{"formula": "non-crystalline In–Ga–Zn oxide with [In]:[Ga]:[Zn] = 2:3:1", "case": "O atom (of a hydroxyl; neighbours Ga at 1.89 Å (which has 4 O), Ga at 1.92 Å (5 O); H at 0.972 Å; 0.97 Å from the defect) at interstitial H (charge -1; as a hydroxyl; nearest metals Ga at 2.6 Å, Ga at 2.6 Å, Ga at 2.8 Å, Ga at 3.4 Å and Zn at 3.4 Å)", "xc": "r2SCAN", "remark": "not checked against measurements; a learned potential made the glass; it may ionize in a larger cell; metals trap two of the electrons, and in HSE06 such forms are almost never as stable as charge +1; without the cell's charged background, about 0.2 eV higher per unit of positive charge; with the core hole its sign may differ", "initial-state O 1s binding-energy shift (relative to its element's mean in the defect-free film) [eV]": 1.39, "initial-state O 1s binding-energy shift (relative to the same atom without the defect) [eV]": 0.57}
{"formula": "a-In-Ga-O (cation ratio In:Ga = 1:5)", "case": "O atom (bonded to 3 Ga; 1.94 Å from the defect) at an O vacancy with one H 4.1 Å away (charge +1; as H on metal; the missing O was bonded to 3 Ga; the metals nearest to the vacant site are Ga at 2.2 Å, Ga at 2.6 Å, Ga at 2.9 Å, Ga at 3.1 Å and Ga at 3.1 Å)", "xc": "r2SCAN", "remark": "not checked against measurements; a learned potential made the glass; without the cell's charged background, about 0.2 eV higher per unit of positive charge; with the core hole its sign may differ", "initial-state O 1s binding-energy shift (relative to its element's mean in the defect-free film) [eV]": 1.02, "initial-state O 1s binding-energy shift (relative to the same atom without the defect) [eV]": 0.66}
{"formula": "amorphous Ga-Zn oxide (Ga:Zn = 1:1)", "case": "O atom (neighbours Ga at 1.81 Å (which has 4 O), Zn at 1.85 Å (4 O), Zn at 1.91 Å (4 O)), defect-free, quenched sample 8", "xc": "r2SCAN", "remark": "not checked against measurements; a learned potential made the glass", "initial-state O 1s binding-energy shift (relative to its element's mean in the defect-free film) [eV]": -0.46}
{"formula": "amorphous In-Zn oxide (In:Zn = 1:3)", "case": "O atom (neighbours Zn at 1.91 Å (which has 4 O), Zn at 2.02 Å (5 O), In at 2.07 Å (3 O); 3.0 Å from the defect) at an O vacancy holding one H (charge -1; as H on metal; the missing O was bonded to 3 In and 1 Zn; nearest metals Zn at 1.8 Å, In at 1.9 Å, Zn at 2.0 Å, In at 2.8 Å and In at 3.7 Å)", "xc": "r2SCAN", "remark": "not checked against measurements; a learned potential made the glass; it may ionize in a larger cell; metals trap two of the electrons, and in HSE06 such forms are almost never as stable as charge +1; includes a lasting rearrangement of the glass; without the cell's charged background, about 0.2 eV higher per unit of positive charge; with the core hole its sign may differ", "initial-state O 1s binding-energy shift (relative to its element's mean in the defect-free film) [eV]": -1.51, "initial-state O 1s binding-energy shift (relative to the same atom without the defect) [eV]": -1.56}
{"formula": "non-crystalline In–Ga–Zn oxide with [In]:[Ga]:[Zn] = 2:1:1", "case": "O atom (bonded to 3 In; 3.19 Å from the defect) at interstitial H (charge +1; as a hydroxyl; nearest metals In at 2.5 Å, In at 2.5 Å, Ga at 2.5 Å, Ga at 2.5 Å and In at 2.9 Å)", "xc": "r2SCAN", "remark": "not checked against measurements; a learned potential made the glass; without the cell's charged background, about 0.2 eV higher per unit of positive charge; with the core hole its sign may differ", "initial-state O 1s binding-energy shift (relative to its element's mean in the defect-free film) [eV]": -0.38, "initial-state O 1s binding-energy shift (relative to the same atom without the defect) [eV]": 0.06}
{"formula": "non-crystalline In–Ga–Zn oxide with [In]:[Ga]:[Zn] = 2:1:3", "case": "O atom (bonded to 3 In and 1 Zn; 2.60 Å from the defect) at an O vacancy holding one H (charge -1; as H on metal; the missing O was bonded to 2 In and 2 Zn; nearest metals Zn at 1.5 Å, In at 1.7 Å, Zn at 2.1 Å, In at 2.5 Å and In at 3.5 Å)", "xc": "r2SCAN", "remark": "not checked against measurements; a learned potential made the glass; it may ionize in a larger cell; metals trap two of the electrons, and in HSE06 such forms are almost never as stable as charge +1; without the cell's charged background, about 0.2 eV higher per unit of positive charge; with the core hole its sign may differ", "initial-state O 1s binding-energy shift (relative to its element's mean in the defect-free film) [eV]": -0.45, "initial-state O 1s binding-energy shift (relative to the same atom without the defect) [eV]": -0.07}
{"formula": "non-crystalline In–Ga–Zn oxide with [In]:[Ga]:[Zn] = 1:1:2", "case": "O atom (bonded to 1 In, 1 Ga and 1 Zn; to 1 In, 1 Ga and 2 Zn without the defect; 3.33 Å from the defect) at interstitial H (charge -1; as H on metal; nearest metals Zn at 1.6 Å, Ga at 1.8 Å, Zn at 2.9 Å, Ga at 3.0 Å and Ga at 3.3 Å)", "xc": "r2SCAN", "remark": "not checked against measurements; a learned potential made the glass; usually not the lowest form at this charge; includes a lasting rearrangement of the glass; without the cell's charged background, about 0.2 eV higher per unit of positive charge; with the core hole its sign may differ", "initial-state O 1s binding-energy shift (relative to its element's mean in the defect-free film) [eV]": -0.40, "initial-state O 1s binding-energy shift (relative to the same atom without the defect) [eV]": -0.73}
{"formula": "a-In-Ga-O (cation ratio In:Ga = 3:1)", "case": "O atom (bonded to 4 In; 2.80 Å from the defect) at an O vacancy (charge +2; the missing O was bonded to 3 In and 1 Ga; nearest metals In at 2.0 Å, In at 2.0 Å, Ga at 2.2 Å, In at 2.6 Å and Ga at 3.7 Å)", "xc": "r2SCAN", "remark": "not checked against measurements; a learned potential made the glass; without the cell's charged background, about 0.2 eV higher per unit of positive charge; with the core hole its sign may differ", "initial-state O 1s binding-energy shift (relative to its element's mean in the defect-free film) [eV]": -0.07, "initial-state O 1s binding-energy shift (relative to the same atom without the defect) [eV]": 0.32}